Simulation summary

When an Al$_2$GeMn$_3$(131) slab (Cmmm) is calculated with BEEF-vdW, on RPBE's structures, the adsorption energy of H by BEEF-vdW is -0.32 eV, the adsorption energy of N by BEEF-vdW is -0.42 eV and the adsorption energy of H less that of N by BEEF-vdW is 0.10 eV.
We ran BEEF-vdW, on RPBE's structures on a Ga$_4$LiNi$_3$(11$\bar{2}$0) slab (R$\bar{3}$m) and found that its adsorption energy of H by BEEF-vdW is 0.03 eV, its adsorption energy of CO by BEEF-vdW is -0.97 eV and its adsorption energy of H less that of CO by BEEF-vdW is 1.00 eV.
We ran BEEF-vdW, on RPBE's structures on the (010) surface of Mo2BC (Cmcm) and found that its adsorption energy of H by BEEF-vdW is -0.23 eV, its adsorption energy of N by BEEF-vdW is 0.05 eV and its adsorption energy of H less that of N by BEEF-vdW is -0.28 eV.
When a MnU(110) slab (Fd$\bar{3}$m) is calculated with BEEF-vdW, on RPBE's structures, the adsorption energy of H by BEEF-vdW is -0.58 eV, the adsorption energy of CH3 by BEEF-vdW is 0.34 eV and the adsorption energy of H less that of CH3 by BEEF-vdW is -0.92 eV.
When a CoZnZr(130) slab (Cmcm) is calculated with BEEF-vdW, on RPBE's structures, the adsorption energy of H by BEEF-vdW is -0.69 eV.
When the (112) surface of beta-SrSi2 (I41/amd) is calculated with BEEF-vdW, on RPBE's structures, the adsorption energy of H by BEEF-vdW is -0.33 eV, the adsorption energy of CO by BEEF-vdW is -0.43 eV and the adsorption energy of H less that of CO by BEEF-vdW is 0.10 eV.
When an AlMgSi(001) slab (Pnma) is calculated with BEEF-vdW, on RPBE's structures, the adsorption energy of H by BEEF-vdW is -0.17 eV, the adsorption energy of S by BEEF-vdW is -2.42 eV and the adsorption energy of H less that of S by BEEF-vdW is 2.25 eV.
When an AlCuPd$_3$(151) slab (Cmcm) (slab: large) is calculated with BEEF-vdW, on RPBE's structures, the adsorption energy of H by BEEF-vdW is -0.23 eV, the adsorption energy of S by BEEF-vdW is -1.28 eV and the adsorption energy of H less that of S by BEEF-vdW is 1.04 eV.
When the (100) facet of kingstonite (Rh$_3$S$_4$) is calculated with BEEF-vdW, on RPBE's structures, the adsorption energy of H by BEEF-vdW is -0.48 eV, the adsorption energy of CO by BEEF-vdW is -1.11 eV and the adsorption energy of H less that of CO by BEEF-vdW is 0.64 eV.
When a GePtSc(101) slab (Pnma) is calculated with BEEF-vdW, on RPBE's structures, the adsorption energy of H by BEEF-vdW is -0.17 eV, the adsorption energy of S by BEEF-vdW is -1.92 eV and the adsorption energy of H less that of S by BEEF-vdW is 1.75 eV.
We ran BEEF-vdW, on RPBE's structures on an As$_2$CaNi(001) slab (Cmcm) and found that its adsorption energy of H by BEEF-vdW is 0.29 eV, its adsorption energy of S by BEEF-vdW is -1.02 eV and its adsorption energy of H less that of S by BEEF-vdW is 1.31 eV.
When a GeNiPt$_2$(111) slab (Fmmm) is calculated with BEEF-vdW, on RPBE's structures, the adsorption energy of H by BEEF-vdW is -0.36 eV, the adsorption energy of OOH by BEEF-vdW is 3.39 eV and the adsorption energy of H less that of OOH by BEEF-vdW is -3.75 eV.
We ran BEEF-vdW, on RPBE's structures on an Al$_2$CoFe$_4$(11$\bar{2}$0) slab (R$\bar{3}$m) (slab: large) and found that its adsorption energy of H by BEEF-vdW is -0.61 eV, its adsorption energy of N by BEEF-vdW is -0.84 eV and its adsorption energy of H less that of N by BEEF-vdW is 0.23 eV.
We ran BEEF-vdW, on RPBE's structures on the (111) surface of TiNbBe4 (F-43m) and found that its adsorption energy of H by BEEF-vdW is -0.92 eV, its adsorption energy of OH by BEEF-vdW is -1.83 eV and its adsorption energy of H less that of OH by BEEF-vdW is 0.91 eV.
We ran BEEF-vdW, on RPBE's structures on the (0001) surface of Zr2Ni3Si (P63/mmc) and found that its adsorption energy of H by BEEF-vdW is -0.51 eV.
When an AlBW MAB phase(010) slab is calculated with BEEF-vdW, on RPBE's structures, the adsorption energy of H by BEEF-vdW is -0.80 eV, the adsorption energy of CO by BEEF-vdW is -1.90 eV and the adsorption energy of H less that of CO by BEEF-vdW is 1.10 eV.
We ran BEEF-vdW, on RPBE's structures on a BiRh$_2$Sn(10$\bar{1}$0) slab (P$\bar{6}$m2) and found that its adsorption energy of H by BEEF-vdW is -0.42 eV, its adsorption energy of OOH by BEEF-vdW is 3.18 eV and its adsorption energy of H less that of OOH by BEEF-vdW is -3.61 eV.
When an AlHf$_2$Si(111) slab (Amm2) is calculated with BEEF-vdW, on RPBE's structures, the adsorption energy of H by BEEF-vdW is -0.68 eV.
We ran BEEF-vdW, on RPBE's structures on the (010) surface of monoclinic Nb6C5 (C2/m) and found that its adsorption energy of H by BEEF-vdW is -0.61 eV, its adsorption energy of OH by BEEF-vdW is -1.11 eV and its adsorption energy of H less that of OH by BEEF-vdW is 0.50 eV.
We ran BEEF-vdW, on RPBE's structures on an As$_2$Pd$_7$Zr(001) slab (I4/mmm) and found that its adsorption energy of H by BEEF-vdW is 0.03 eV, its adsorption energy of CO by BEEF-vdW is -0.91 eV and its adsorption energy of H less that of CO by BEEF-vdW is 0.95 eV.
We ran BEEF-vdW, on RPBE's structures on a CsCl-type AlCo(110) slab and found that its adsorption energy of H by BEEF-vdW is -0.53 eV, its adsorption energy of CO by BEEF-vdW is -1.97 eV and its adsorption energy of H less that of CO by BEEF-vdW is 1.44 eV.
We ran BEEF-vdW, on RPBE's structures on a GeLuPt$_2$(130) slab (Cmcm) and found that its adsorption energy of H by BEEF-vdW is -0.34 eV.
We ran BEEF-vdW, on RPBE's structures on a Nb$_5$Se$_4$(110) slab (I4/m) and found that its adsorption energy of H by BEEF-vdW is 0.24 eV, its adsorption energy of N by BEEF-vdW is 0.16 eV and its adsorption energy of H less that of N by BEEF-vdW is 0.08 eV.
We ran BEEF-vdW, on RPBE's structures on the (110) surface of Hf3Ni4As4 (Immm) (slab: large) and found that its adsorption energy of H by BEEF-vdW is -0.07 eV, its adsorption energy of Cl by BEEF-vdW is -2.11 eV and its adsorption energy of H less that of Cl by BEEF-vdW is 2.04 eV.
When the (211) surface of Zr2NbSi2 (P4/mbm) is calculated with BEEF-vdW, on RPBE's structures, the adsorption energy of H by BEEF-vdW is -1.19 eV.
We ran BEEF-vdW, on RPBE's structures on a STi$_2$Zr(010) slab (Cmcm) and found that its adsorption energy of H by BEEF-vdW is -1.05 eV.
We ran BEEF-vdW, on RPBE's structures on a BTa$_4$Te$_8$(110) slab (Pbam) (remark: relaxed again to an a axis 9% longer than its try's) and found that its adsorption energy of H by BEEF-vdW is 0.00 eV, its adsorption energy of S by BEEF-vdW is 0.04 eV and its adsorption energy of H less that of S by BEEF-vdW is -0.04 eV.
We ran BEEF-vdW, on RPBE's structures on an InPd$_3$Sc$_4$(110) slab (Im$\bar{3}$m) (slab: large) and found that its adsorption energy of H by BEEF-vdW is -0.63 eV, its adsorption energy of O by BEEF-vdW is -2.75 eV and its adsorption energy of H less that of O by BEEF-vdW is 2.12 eV.
We ran BEEF-vdW, on RPBE's structures on an IrTa(100) slab (Pmma) and found that its adsorption energy of H by BEEF-vdW is -0.73 eV.
We ran BEEF-vdW, on RPBE's structures on a C$_4$Hf$_2$Ti$_3$(31$\bar{2}$) slab (C2/m) (slab: large) and found that its adsorption energy of H by BEEF-vdW is -0.87 eV.
When an Al$_2$Co$_4$CrFe(01$\bar{1}$8) slab (R$\bar{3}$m) is calculated with BEEF-vdW, on RPBE's structures, the adsorption energy of H by BEEF-vdW is -0.67 eV.
When a Fe$_4$Pt(100) slab (I4/m) is calculated with BEEF-vdW, on RPBE's structures, the adsorption energy of H by BEEF-vdW is -0.39 eV, the adsorption energy of N by BEEF-vdW is -0.48 eV and the adsorption energy of H less that of N by BEEF-vdW is 0.09 eV.